[r²SCAN+rVV10] Tl₂BaSnTe₄ [P4̄2₁c, no. 114], temperature: 600, phases: crystal: V_cryst (AIMD, 600 K) = 36.95 Å3/atom